DFT results

Task: estimate the r²SCAN+rVV10 result for a surface O atom (bonded to 3 Ti; 0.1 Å below the adsorbate-free surface's top heavy atom) beside the adsorbed product of the step O-H* + MoO2Cl2 → O-MoO2Cl* + HCl on TiN(111), with a full layer of O in the places of the next N, and H on one O in three (coverage 1.08 per nm²) (remark: an idealized termination; the product may have lower forms).
Answer: shortest O–Ti bond 1.95 Å and max. O-Ti bond distance 1.98 Å

Task: estimate the r²SCAN+rVV10 result for a surface O atom (bonded to 3 Ti, and to Hf of the adsorbate; 0.5 Å below the adsorbate-free surface's top heavy atom) beside the adsorbed product of the step Hf(NMe2)4 → Hf(NMe2)3* + NMe2* on clean anatase-TiO2(101) slab (coverage 0.86 per nm²) (remark: the product may have lower forms).
Answer: shortest O–Ti bond 2.00 Å, max. O-Ti bond distance 2.18 Å and substrate–adsorbate bond distance d(O–Hf) 2.26 Å

Q: What does r²SCAN+rVV10 give for a surface O atom (bonded to 2 Ti and 4 Sr; 1.9 Å below the surface's top heavy atom; one of 8 alike) of bare tetragonal SrTiO3(001), TiO2-ended (remark: the real surface's full reconstruction is left out)?
A: The shortest O–Ti bond is 1.85 Å, the max. O-Ti bond distance is 1.96 Å, the shortest O–Sr bond is 2.72 Å and the max. O-Sr bond distance is 2.79 Å.